Computed values

According to DFT-HSE06, the (110) Fe2IrAl3 surface in P4/mmm (4.1 Å film) (remark: doubtful) has a workfunction of 4.47 eV.
At the PBEsol+SOC level, the (110) MnFe2CoPt2 surface in P4mm (3.7 Å film) shows a workfunction of 4.86 eV.
According to DFT-PBEsol, the (0001) Mg2Ga surface in P63/mmc (7.2 Å film) has a workfunction of 3.89 eV.
According to DFT-HSE06, the (100) SrRhNiSb2 surface in P4/nmm (4.5 Å film) (remark: doubtful: the k-mesh, or the interpolation on it, may be too coarse) has a workfunction of 3.91 eV.